| crystal | symmetry | functional | bulk modulus B$_0$ [GPa] |
|---|---|---|---|
| LiPt$_3$ | Pm$\bar{3}$m, no. 221 | PET-OMAD-S (machine-learned potential) | 207 |